DD-r2SCAN gives a Si atom occupying a Hf lattice site next to a vacancy on the O sublattice in monoclinic HfO₂ in P2₁/c, #14 (on the O site with 3 Hf neighbours at a mean 2.08 Å, net spin 0 μB at charge 0 and 1 μB at charge -1) a transition level above valence band (0/-1) of 4.98 eV and a transition level below conduction band (0/-1) of 1.60 eV.